DFT results

| formula | functional | remark | result |
|---|---|---|---|
| WC(11-20)/Ag$_3$PS$_4$(010) | r2SCAN+rVV10 | this method failed a lab check: work of separation | W$_{sep}$ 2.26 J/m2 |
| WSTe/MoSeS vdW heterojunction | HSE06 with r2SCAN's spin-orbit shift | unreliable, as it has next to no gap | calculated E$_g$(bottom layer) 1.94 eV; calculated E$_g$(top layer) 1.65 eV |
| BeO(10-10) on Ga$_2$Te$_5$(121) | r2SCAN+rVV10 with HSE06 band edges | - | valence band step from the substrate to the film -2.93 eV; conduction band step from the substrate to the film 5.17 eV |
| Mg(10-11)/ferroelectric orthorhombic HfO$_2$(110) | r2SCAN+rVV10 | this method failed a lab check: work of separation | W$_{sep}$ 1.40 J/m2 |